{"formula": "α-cristobalite SiO₂(101) slab with 4.9 single Si–OH groups per square nanometer of surface", "case": "reaction Y-O-H* + LaCp3 → Y-O-La(C5H5)2* + CpH (next cycle's ligand exchange; following O-H* + YCp3 → O-Y(C5H5)2* + CpH and then O-Y(C5H5)2* + H2O → O-Y(C5H5)(OH)* + CpH and then O-Y(C5H5)(OH)* + H2O → O-Y(OH)2* + CpH; the grafted Y is bonded to three O and one OH of the surface), A_cell = 1.63 nm²", "xc": "transition-state theory on HSE06-D3(BJ)//r2SCAN+rVV10", "remark": "r2SCAN+rVV10 missed its lab check on barriers; a surface group had already gained or lost an atom, unlike in the equation; the products lie above the transition state; the starting fragment isn't quite the equation's", "log10 surface reaction rate constant (s⁻¹, from the adsorbed state, 100 °C)": -3.2, "log10 surface reaction rate constant (s⁻¹, from the adsorbed state, 200 °C)": 0.0, "log10 surface reaction rate constant (s⁻¹, from the adsorbed state, 300 °C)": 2.2, "log10 surface reaction rate constant (s⁻¹, from the adsorbed state, 400 °C)": 3.7}
{"formula": "aluminium antimonide", "sg": "F-43m, #216", "case": "recoil event initiated on the antimony sublattice, E_PKA = 14.3 eV, one run, T = 0 K, 144 atoms, CN = 4 (Al), initial velocity along [0.32 -0.48 1], 26° off the PKA→bonded neighbor vector, impact parameter b = 1.2 Å to Al 2.4 Å ahead", "xc": "r2SCAN", "remark": "not checked against measurements", "excess potential energy ΔE_pot over the pristine lattice at the trajectory's highest-energy snapshot [eV]": 11.66}